Computed values

compound & symmetry & case & theory & result \\
\hline
ZnMnCr4S8 & F-43m & - & a learned potential, on slabs that it relaxed and DFT didn't & area-weighted surface energy of the Wulff shape (MLIP-relaxed slabs, no DFT relaxation) 1.06 J/m^2; Wulff area fraction of the main facet family from slabs relaxed with a machine-learning potential but not with DFT 59 %; flatness of the Wulff construction from slabs optimized with a machine-learned interatomic potential and not with DFT 1; elongation of the equilibrium crystal shape from slabs relaxed with a machine-learned potential rather than DFT 1; Wulff shape sphericity (MLIP-relaxed slabs, no DFT relaxation) 0.96 \\
monoclinic HfNi3Si2 & C2/m, no. 12 & - & a learned potential, on slabs that it relaxed and DFT didn't & area-weighted surface energy of the Wulff shape (MLIP-relaxed slabs, no DFT relaxation) 2.39 J/m^2; Wulff area fraction of the main facet family from slabs relaxed with a machine-learning potential but not with DFT 28 %; flatness of the Wulff construction from slabs optimized with a machine-learned interatomic potential and not with DFT 1.04; elongation of the equilibrium crystal shape from slabs relaxed with a machine-learned potential rather than DFT 1; Wulff shape sphericity (MLIP-relaxed slabs, no DFT relaxation) 0.96 \\
rhombohedral N3Y4 & R-3m, no. 166 & - & a learned potential, on slabs that it relaxed and DFT didn't & area-weighted surface energy of the Wulff shape (MLIP-relaxed slabs, no DFT relaxation) 1.30 J/m^2; Wulff area fraction of the main facet family from slabs relaxed with a machine-learning potential but not with DFT 69 %; flatness of the Wulff construction from slabs optimized with a machine-learned interatomic potential and not with DFT 1.167; elongation of the equilibrium crystal shape from slabs relaxed with a machine-learned potential rather than DFT 1; Wulff shape sphericity (MLIP-relaxed slabs, no DFT relaxation) 0.86 \\
tetragonal As3In4S & I-42m, no. 121 & face: (0 0 1) & a learned potential, on slabs that it relaxed and DFT didn't & area-weighted surface energy of the Wulff shape (MLIP-relaxed slabs, no DFT relaxation) 0.50 J/m^2; Wulff area fraction of the main facet family from slabs relaxed with a machine-learning potential but not with DFT 37 %; flatness of the Wulff construction from slabs optimized with a machine-learned interatomic potential and not with DFT 1; elongation of the equilibrium crystal shape from slabs relaxed with a machine-learned potential rather than DFT 1.09; Wulff shape sphericity (MLIP-relaxed slabs, no DFT relaxation) 0.97; {001} contribution to the surface area of the equilibrium crystal shape (ECS), from slabs optimized with an ML potential rather than DFT 2 % \\